First-principles data

The point defect B<sub>Ge</sub> in alpha-PbO2-type GeO<sub>2</sub> (1 in every 8 substituted) was studied in vdW-DF2, where its ΔE<sub>sub</sub> equals 1.08 eV.